First-principles data

LAK gives Ti_W^{0} in WTiO4 [P-421m, No. 113] (24-site supercell) a density of electronic states g(E) within roughly 0.4 eV on either side of the Fermi level of 0.393 states/eV per atom.
DFT (PBE) predicts that V_Au^{0} in PdAu [R-3m, No. 166] (32-site supercell) (remark: doubtful) has a density of electronic states g(E) within roughly 0.4 eV on either side of the Fermi level of 0.660 states/eV per atom.